| Formula | Symmetry | System | Theory | Remark | Distance from the Ba atom to its nearest neighbour, O (charge -2) [Å] | Displacement of the Ba atom from the lattice site (charge -2) [Å] |
|---|---|---|---|---|---|---|
| ordered Hf0.5Zr0.5O2 | Cmmm | Ba on the Hf site (Ba_Hf) | DD-RSH-CAM | this charge state isn't settled | 2.40 | 0.31 |